Calculated properties

a mean-field microkinetic model on rev-vdW-DF2 (worse than guessing on published processes) gives the Ru(Me-amd)2(CO)2/B2H6 thermal ALD process for Ru on Ru(10-15) (doses: 10 Pa for 2 s then 100 Pa for 10 s, with 5 s purges, Me-amd: N,N'-dimethylacetamidinate) (remark: this model missed its lab check; every site acts as a step edge in the model; the precursor already loosens a ligand as it lands; the model has no sink for the precursor's carbon, so any that stays limits growth; saturation is unsure, as dense layers rebuild the surface; no growth of Ru, with solid BN favoured; that may be false, as this functional puts deposition too far uphill; not yet steady) a net Ru atom uptake per ALD cycle at 100 °C of 0.14 atoms/nm². a mean-field microkinetic model on r2SCAN+rVV10//rev-vdW-DF2 (worse than guessing on published processes) gives thermal ALD of RuAl on Al-terminated RuAl(100) from RuCp2, then Al(C2H5)3 (doses: 10 Pa for 2 s then 100 Pa for 10 s, with 5 s purges) (remark: this model missed its lab check; the model has no sink for the precursor's carbon, so any that stays limits growth; the cycles deposit an excess of the co-reactant's metal; the co-reactant alone keeps depositing its own metal) a net Ru atom uptake per ALD cycle at 400 °C of 0.087 atoms/nm².